{"compound": "reaction C2H5* → CH3* + CH2* on Mo/Si-terminated tetragonal MoSi2(110)", "method": "RPBE//rev-vdW-DF2", "activation barrier relative to the adsorbed reactant [eV]": 1.58}
{"compound": "Al(C2H5)3Cl(a) → Al(C2H5)2Cl(a) + C2H5(a) at the Al-terminated Ni2Al3(10-11) surface", "method": "rev-vdW-DF2", "remark": "this method missed its lab check", "activation barrier relative to the adsorbed reactant [eV]": 0.37}
{"compound": "the reaction NH3* → NH2* + H* on Ru(0001) precovered with 2.9 CH2CHCH2 per nm²", "system": "1.02 nm² cell", "method": "r2SCAN+rVV10//rev-vdW-DF2", "remark": "the same calculation in rev-vdW-DF2 missed its lab check on clean surfaces' barriers", "activation barrier relative to the adsorbed reactant [eV]": 1.01, "reverse activation energy relative to the separately adsorbed products [eV]": 1.63, "TS energy shift, covered minus clean surface, gas-referenced [eV]": 0.28}
{"compound": "elementary step HCOOH* → HCO* + OH* over Mo(321) in the presence of 9.0 preadsorbed CO species per nm²", "system": "periodic surface cell of 1.11 square nanometres", "method": "optB88-vdW//rev-vdW-DF2", "remark": "the same calculation in rev-vdW-DF2 missed its lab check on clean surfaces' barriers; the surface itself rearranges; the layer has a lower arrangement that the search missed; the barrier may be too high, as the path starts above the reactants' lowest state; the layer rearranges into a higher form than its reference, and a lower one may exist; the search may have missed a lower arrangement of the layer", "activation barrier relative to the adsorbed reactant [eV]": 0.23}
{"compound": "the reaction CCHCHCHCC* → CCCHCHCC* + H* on Si/Ti-terminated C54-TiSi2(131) (axes a < b < c)", "method": "rev-vdW-DF2", "remark": "this method missed its lab check; the surface itself rearranges; a much lower path may exist", "activation barrier relative to the adsorbed reactant [eV]": 1.45}
{"compound": "the reaction Co(EtCp)2* → Co(EtCp)* + (EtCp)* on Si-terminated CoSi2(111) precovered with 5.4 Cl per nm²", "system": "1.49 nm² cell", "method": "optB88-vdW//rev-vdW-DF2", "remark": "the same calculation in rev-vdW-DF2 missed its lab check on clean surfaces' barriers; includes a transfer of charge that depends on the cell, and is probably overstated; the saddle has no imaginary mode on a rigid slab; DFT didn't follow the whole path; the saddle is mainly another motion than the bond's breaking", "activation barrier relative to the adsorbed reactant [eV]": 2.83}
{"compound": "the reaction CH3CH(CH3)OH* → CH3CH(CH2)OH* + H* on Ir(111) precovered with 2.5 Me-amd per nm²", "system": "1.61 nm² cell, Me-amd: N,N'-dimethylacetamidinate", "method": "RPBE//rev-vdW-DF2", "remark": "the reactant is unbound in this method, so this means little", "activation barrier relative to the adsorbed reactant [eV]": 1.33}
{"compound": "the reaction Zr(N(CH3)2)3(Cp)* → Zr(N(CH3)2)3* + (Cp)* on Al-terminated D023-ZrAl3(110)", "method": "r2SCAN+rVV10//rev-vdW-DF2", "remark": "the same calculation in rev-vdW-DF2 missed its lab check; only an estimate, as no saddle converged", "activation barrier relative to the adsorbed reactant [eV]": 1.31, "TS energy vs. gas-phase reactant [eV]": -0.53}
{"compound": "decomposition of surface-bound N2O to surface-bound NO and N on Rh(111) with 9.9 coadsorbed CO per nm²", "system": "periodic surface cell of 1.01 square nanometres", "method": "rev-vdW-DF2", "remark": "this method missed its lab check on clean surfaces' barriers; the barrier may be too high, as the path starts above the reactants' lowest state; the barrier may be too low, as DFT didn't follow the whole path; an earlier saddle may be higher", "activation barrier relative to the adsorbed reactant [eV]": 0.78, "reverse activation energy relative to the separately adsorbed products [eV]": 1.43, "TS energy vs. gas-phase reactant [eV]": 0.24, "TS energy shift, covered minus clean surface, gas-referenced [eV]": 0.64}
{"compound": "the reaction Hf(N(CH3)2)4* → Hf(CH3NCH2)(N(CH3)2)3* + H* on Si-terminated HfSi(210) (axes b < c < a)", "method": "optB88-vdW//rev-vdW-DF2", "remark": "the same calculation in rev-vdW-DF2 missed its lab check", "activation barrier relative to the adsorbed reactant [eV]": 0.92, "TS energy vs. gas-phase reactant [eV]": -1.96}
{"compound": "SiH3CH3(a) → CH3(a) + SiH3(a) on Si-terminated TaSi2(10-12) with 7.9 adsorbed CH3O per nm²", "system": "periodic surface cell of 1.53 square nanometres", "method": "r2SCAN+rVV10//rev-vdW-DF2", "remark": "the same calculation in rev-vdW-DF2 missed its lab check on clean surfaces' barriers; the surface itself rearranges; the layer rearranges into a lower form than its reference; an adsorbed state may be short-lived; it may split as it lands; the layer has a lower arrangement that the search missed; the barrier may be too high, as the path starts above the reactants' lowest state; counts from the reactant's rearranged layer; the top may be too high, as its layer is in a higher form than the reactant's; the search may have missed a lower arrangement of the layer; may include a further rebuilding of the surface", "activation barrier relative to the adsorbed reactant [eV]": 3.61}
{"compound": "reaction HI* → H* + I* on Al-terminated θ-CuAl2(001) precovered with 6.8 I per nm²", "system": "periodic surface cell of 1.46 square nanometres", "method": "optB88-vdW//rev-vdW-DF2", "remark": "the same calculation in rev-vdW-DF2 missed its lab check on clean surfaces' barriers; the surface itself rearranges; the barrier may be too low, as DFT didn't follow the whole path", "activation barrier relative to the adsorbed reactant [eV]": 0.81, "reverse activation energy relative to the separately adsorbed products [eV]": 1.12, "TS energy vs. gas-phase reactant [eV]": 0.50}
{"compound": "the reaction Ru(chd)(CO)3* → Ru(CO)3* + chd* on Al-terminated RuAl(100) precovered with 1.2 chd per nm²", "system": "1.61 nm² cell, chd: 1,3-cyclohexadiene", "method": "RPBE//rev-vdW-DF2", "remark": "a lower path may have been missed; DFT didn't follow the whole path; the reactant is unbound in this method, so this means little", "activation barrier relative to the adsorbed reactant [eV]": 0.67}
{"compound": "reaction CpH* → cyclo[CCH2CHCHCH]* + H* on Hf/N-terminated HfN(100)", "method": "optB88-vdW//rev-vdW-DF2", "remark": "the same calculation in rev-vdW-DF2 missed its lab check", "activation barrier relative to the adsorbed reactant [eV]": 1.71, "TS energy vs. gas-phase reactant [eV]": -0.22}
{"compound": "F atom transfer from adsorbed PF3 to the Al-terminated NiAl(100) surface, leaving PF2*", "method": "r2SCAN+rVV10//rev-vdW-DF2", "remark": "the same calculation in rev-vdW-DF2 missed its lab check; further bonds break past the saddle", "activation barrier relative to the adsorbed reactant [eV]": 0.10, "TS energy vs. gas-phase reactant [eV]": -2.46}
{"compound": "CH3CH2C(a) → CH3CHC(a) + H(a) on Ti5Si3(0001)-Si/Ti", "method": "RPBE//rev-vdW-DF2", "remark": "the program warned about an electronic state; the barrier may be too low, as DFT didn't follow the whole path", "activation barrier relative to the adsorbed reactant [eV]": 0.88}
{"compound": "reaction Ni(CH2CHCH2)2(a) → Ni(CH2CHCH2)(CH2CCH2)(a) + H(a) on δ-Ni2Si(100), Ni termination, b < a < c axis convention", "method": "RPBE//rev-vdW-DF2", "activation barrier relative to the adsorbed reactant [eV]": 1.13}
{"compound": "bond scission in SiCl3N(CH3)2* to give N(CH3)2* and SiCl3* on NiSi(010) with a mixed Ni–Si termination (axis convention b < a < c)", "method": "RPBE//rev-vdW-DF2", "remark": "a lower path, on which other bonds change too, may exist; only an estimate, as no saddle converged; the reactant is unbound in this method, so this means little", "activation barrier relative to the adsorbed reactant [eV]": 0.68}
{"compound": "decomposition CH3N(CH3)CHC(CH3)O* → N(CH3)2* + CH3C(CH)O* on CuAl(001) in its η2 phase (Al/Cu-terminated, axes b < c < a)", "method": "optB88-vdW//rev-vdW-DF2", "remark": "the same calculation in rev-vdW-DF2 missed its lab check", "activation barrier relative to the adsorbed reactant [eV]": 0.57}
{"compound": "dissociation of adsorbed Al(CH3)2Cl into adsorbed Al(CH3)Cl and CH3 on the Al/Sc-terminated Al3Sc(111) surface bearing 5.2 I atoms per nm²", "system": "periodic surface cell of 1.16 square nanometres", "method": "rev-vdW-DF2", "remark": "this method missed its lab check on clean surfaces' barriers; the layer rearranges into a higher form than its reference, and a lower one may exist", "activation barrier relative to the adsorbed reactant [eV]": 0.76, "TS energy shift, covered minus clean surface, gas-referenced [eV]": 0.86}
{"compound": "the reaction HF* → F* + H* on Ru/Si-terminated CsCl-type RuSi(110) precovered with 10.3 F per nm²", "system": "0.97 nm² cell", "method": "r2SCAN+rVV10//rev-vdW-DF2", "remark": "the same calculation in rev-vdW-DF2 missed its lab check on clean surfaces' barriers; the surface itself rearranges; the layer rearranges into a lower form than its reference; the layer has a lower arrangement that the search missed; the barrier may be too high, as the path starts above the reactants' lowest state; counts from the reactant's rearranged layer; the top may be too high, as its layer is in a higher form than the reactant's; the search may have missed a lower arrangement of the layer; may include a further rebuilding of the surface; the layer is metastable; a lower path, on which other bonds change too, may exist", "activation barrier relative to the adsorbed reactant [eV]": 2.26}